## BiSbTe3 in P2/m
HSE06 results
calculated bandgap energy: 0.63 eV

## zinc beryllium sulfide (Zn3BeS4) in R3m, Cl in an interstitial position (Cl_i)
the study of a defect (r2SCAN, against HSE06's band edges) results
defect formation energy at mid-gap under the most favorable growth conditions: 2.48 eV
formation energy of the interstitial with the Fermi level at midgap, referenced to the pure element: 1.22 eV

## Ag2ZnSiO4 in Pc
r2SCAN+rVV10 results
net spin moment: 0.00 μB/atom

## cadmium beryllium telluride (Cd3BeTe4) in P-43m, (100) slab
r2SCAN+rVV10 results
γ_surf: 0.50 J m-2

## CuSO4 in Pnma
r2SCAN results
calculated bandgap energy: 1.15 eV

## PbMn15O4F24 in Cm
r2SCAN+U results
calculated bandgap energy: 3.28 eV

## Gd2PdAl3 intermetallic in P21/m
r2SCAN results
remark: the magnetic order is undecided
maximum on-site magnetic moment: 7.28 μB
saturation magnetic polarisation J_s: 0.00 T
Fermi-level spin polarization magnitude: 0.00 %
lowest energy among non-FM spin configurations, referenced to FM: -2 meV per magnetic atom

## PbIBr2 in C2/m
optB86b-vdW results
enthalpy of formation: -0.64 eV atom⁻¹

## Ag2Zn(CO3)2 in R-3, Mg on Zn's site
r2SCAN, against HSE06's band edges results
E_C − E_D: 2.47 eV
trap depth of the deepest defect level, relative to the nearest band edge: 0.66 eV

## Sr8P5F in P1
DD-RSH-CAM with spin-orbit coupling results
calculated bandgap energy: 1.78 eV

## ordered SrSe0.2S0.8 in I4/mmm
r2SCAN results
modulus of rigidity: 34 GPa
Young's modulus: 83 GPa

## sodium aluminum selenide (NaAlSe2) in I4/mcm
r2SCAN results
enthalpy of formation: -1.21 eV atom⁻¹